At the r2SCAN+rVV10 level, fcc aluminum (100) on top of Pu2C3-type yttrium sesquicarbide (100) shows a work of separation W_sep of 1.74 J m⁻², a minimum interfacial distance of 2.03 Å and a Φ(film) − Φ(substrate) of 1.40 eV.

According to r2SCAN+rVV10, wurtzite-stannite Cu₂MgSiSe₄ (010) on top of chalcopyrite-type CuPN₂ (110) has a work of separation W_sep of 0.741 J m⁻², a minimum interfacial distance of 1.94 Å and a potential step due to the interface dipole of -0.395 eV.

According to r2SCAN meta-GGA, the alumina/HfPb interface (remark: a learned potential made the glass) has an electrode work function (WF) after interface cleavage of 4.02 eV and an unrelaxed work of adhesion of 0.666 J m⁻².

According to r2SCAN+rVV10, monoclinic ScAl₃N₄ (010) [wurtzite (11-20)] on top of trigonal silica (10-10) has a minimum interfacial distance of 1.69 Å.